Simulation summary

Compound & Space group & Functional & Magnetic moment per atom [μB/atom] \\
\hline
Cs2ThB6O12 & R-3 & r2SCAN+rVV10 & 0.00 \\